Computed values

- MoRh2Ir (Ama2): r2SCAN meta-GGA plasma frequency ω$_{p}$ 4.85 eV, √⟨v_F²⟩ 4.21 ×10⁵ m/s, ρ$_{0λ}$ product 9.69 ×10⁻¹⁶ Ω m², smallest principal plasma frequency 4.49 eV, largest principal plasma frequency 5.14 eV, figure of merit ρλ along the optimal transport axis 8.98 ×10⁻¹⁶ Ω m²
- Ta$_{2}$Pd$_{6}$Pt (C2/m): r2SCAN meta-GGA plasma frequency ω$_{p}$ 3.31 eV, √⟨v_F²⟩ 3.64 ×10⁵ m/s, ρ$_{0λ}$ product 18.2 ×10⁻¹⁶ Ω m², smallest principal plasma frequency 2.85 eV, largest principal plasma frequency 3.59 eV, figure of merit ρλ along the optimal transport axis 15.4 ×10⁻¹⁶ Ω m²
- YPd$_{2}$Zn$_{2}$ (P2$_{1}$/m): r2SCAN meta-GGA plasma frequency ω$_{p}$ 4.62 eV, √⟨v_F²⟩ 5.54 ×10⁵ m/s, ρ$_{0λ}$ product 13.5 ×10⁻¹⁶ Ω m², smallest principal plasma frequency 3.72 eV, largest principal plasma frequency 5.22 eV, figure of merit ρλ along the optimal transport axis 11.0 ×10⁻¹⁶ Ω m²
- CaLa$_{2}$Rh$_{4}$As$_{3}$ (P-4m2): r2SCAN meta-GGA plasma frequency ω$_{p}$ 1.79 eV, √⟨v_F²⟩ 3.00 ×10⁵ m/s, ρ$_{0λ}$ product 48.9 ×10⁻¹⁶ Ω m², smallest principal plasma frequency 1.72 eV, largest principal plasma frequency 1.93 eV, figure of merit ρλ along the optimal transport axis 47.5 ×10⁻¹⁶ Ω m²
- Hf$_{4}$RhAu (P4/mmm): r2SCAN meta-GGA plasma frequency ω$_{p}$ 3.94 eV, √⟨v_F²⟩ 4.84 ×10⁵ m/s, ρ$_{0λ}$ product 15.9 ×10⁻¹⁶ Ω m², smallest principal plasma frequency 2.61 eV, largest principal plasma frequency 4.45 eV, figure of merit ρλ along the optimal transport axis 12.5 ×10⁻¹⁶ Ω m²
- Hf$_{6}$PdBi$_{2}$ (P-62m): r2SCAN meta-GGA plasma frequency ω$_{p}$ 3.35 eV, √⟨v_F²⟩ 4.23 ×10⁵ m/s, ρ$_{0λ}$ product 18.9 ×10⁻¹⁶ Ω m², smallest principal plasma frequency 1.50 eV, largest principal plasma frequency 5.40 eV, figure of merit ρλ along the optimal transport axis 7.41 ×10⁻¹⁶ Ω m²
- Zr$_{2}$Ti$_{4}$Co$_{3}$N$_{3}$ (C2/c): r2SCAN meta-GGA plasma frequency ω$_{p}$ 1.62 eV, √⟨v_F²⟩ 1.59 ×10⁵ m/s, ρ$_{0λ}$ product 32.6 ×10⁻¹⁶ Ω m², smallest principal plasma frequency 1.20 eV, largest principal plasma frequency 1.90 eV, figure of merit ρλ along the optimal transport axis 24.2 ×10⁻¹⁶ Ω m²
- ZrIr$_{2}$Zn (P4/mmm): r2SCAN meta-GGA plasma frequency ω$_{p}$ 3.55 eV, √⟨v_F²⟩ 4.24 ×10⁵ m/s, ρ$_{0λ}$ product 18.9 ×10⁻¹⁶ Ω m², smallest principal plasma frequency 1.02 eV, largest principal plasma frequency 4.29 eV, figure of merit ρλ along the optimal transport axis 13.2 ×10⁻¹⁶ Ω m²
- Li$_{2}$MgTl (Fm-3m): r2SCAN meta-GGA plasma frequency ω$_{p}$ 6.81 eV, √⟨v_F²⟩ 10.7 ×10⁵ m/s, ρ$_{0λ}$ product 11.5 ×10⁻¹⁶ Ω m²
- Ba$_{6}$MgIn$_{2}$ (C2/m): r2SCAN meta-GGA plasma frequency ω$_{p}$ 1.26 eV, √⟨v_F²⟩ 2.69 ×10⁵ m/s, ρ$_{0λ}$ product 89.8 ×10⁻¹⁶ Ω m², smallest principal plasma frequency 1.06 eV, largest principal plasma frequency 1.42 eV, figure of merit ρλ along the optimal transport axis 72.2 ×10⁻¹⁶ Ω m²
- ZrAgZnIn (Pmmm): r2SCAN meta-GGA plasma frequency ω$_{p}$ 4.65 eV, √⟨v_F²⟩ 4.88 ×10⁵ m/s, ρ$_{0λ}$ product 12.3 ×10⁻¹⁶ Ω m², smallest principal plasma frequency 4.32 eV, largest principal plasma frequency 4.82 eV, figure of merit ρλ along the optimal transport axis 11.5 ×10⁻¹⁶ Ω m²
- Sc2MgCSb (P4/mmm): r2SCAN meta-GGA plasma frequency ω$_{p}$ 3.46 eV, √⟨v_F²⟩ 4.76 ×10⁵ m/s, ρ$_{0λ}$ product 20.1 ×10⁻¹⁶ Ω m², smallest principal plasma frequency 3.30 eV, largest principal plasma frequency 3.76 eV, figure of merit ρλ along the optimal transport axis 18.1 ×10⁻¹⁶ Ω m²
- PdPt$_{8}$In$_{2}$ (Immm): r2SCAN meta-GGA plasma frequency ω$_{p}$ 4.11 eV, √⟨v_F²⟩ 3.62 ×10⁵ m/s, ρ$_{0λ}$ product 12.2 ×10⁻¹⁶ Ω m², smallest principal plasma frequency 3.39 eV, largest principal plasma frequency 4.70 eV, figure of merit ρλ along the optimal transport axis 9.72 ×10⁻¹⁶ Ω m²
- Pd$_{6}$Au$_{2}$BP (R-3): r2SCAN meta-GGA plasma frequency ω$_{p}$ 3.36 eV, √⟨v_F²⟩ 4.69 ×10⁵ m/s, ρ$_{0λ}$ product 21.9 ×10⁻¹⁶ Ω m², smallest principal plasma frequency 3.29 eV, largest principal plasma frequency 3.50 eV, figure of merit ρλ along the optimal transport axis 19.6 ×10⁻¹⁶ Ω m²
- CaMg2Ag2Sn2 (R-3m): r2SCAN meta-GGA plasma frequency ω$_{p}$ 4.02 eV, √⟨v_F²⟩ 8.02 ×10⁵ m/s, ρ$_{0λ}$ product 25.1 ×10⁻¹⁶ Ω m², smallest principal plasma frequency 3.64 eV, largest principal plasma frequency 4.20 eV, figure of merit ρλ along the optimal transport axis 22.6 ×10⁻¹⁶ Ω m²
- TiNb$_{3}$V (P2$_{1}$/m): r2SCAN meta-GGA plasma frequency ω$_{p}$ 3.25 eV, √⟨v_F²⟩ 2.55 ×10⁵ m/s, ρ$_{0λ}$ product 13.2 ×10⁻¹⁶ Ω m², smallest principal plasma frequency 2.93 eV, largest principal plasma frequency 3.71 eV, figure of merit ρλ along the optimal transport axis 10.9 ×10⁻¹⁶ Ω m²